Compound; Symmetry; Method; Result
Ca2RhO4; Pbam, orthorhombic; DFT (r2SCAN); mean local plus induced spin moment per Rh atom 1 Bohr magnetons
Ba2BiCoO5; Cmc21, orthorhombic; DFT (r2SCAN); mean local plus induced spin moment per Co atom 3.82 Bohr magnetons
NiV3O8; P1; r²SCAN+U; mean local plus induced spin moment per Ni atom 2 Bohr magnetons
MgInVO4; C2/m, monoclinic; r²SCAN+U; mean local plus induced spin moment per V atom 2 Bohr magnetons
CoMoF6; R-3, rhombohedral; r²SCAN+U; "mean local plus induced spin moment per Co atom 3 Bohr magnetons; mean local plus induced spin moment per Mo atom 2 Bohr magnetons"
CaNi2O4; I41/amd, tetragonal; r²SCAN+U; mean local plus induced spin moment per Ni atom 1 Bohr magnetons
CrTiF6; P-1, triclinic; r²SCAN+U; "mean local plus induced spin moment per Cr atom 3 Bohr magnetons; mean local plus induced spin moment per Ti atom 1 Bohr magnetons"
BaPr2CoS5; I4/mcm, tetragonal; DFT (r2SCAN); mean local plus induced spin moment per Co atom 3 Bohr magnetons
Mn2AsPO7; Cm; r²SCAN+U; mean local plus induced spin moment per Mn atom 5 Bohr magnetons
CeNiF6; Fm-3m; r²SCAN+U; mean local plus induced spin moment per Ni atom 2 Bohr magnetons
GdOAt; P4/nmm; r²SCAN+rVV10; mean local plus induced spin moment per Gd atom 7 Bohr magnetons
Al2TiI2Br6; C2/m, monoclinic; r²SCAN+U+rVV10; mean local plus induced spin moment per Ti atom 2 Bohr magnetons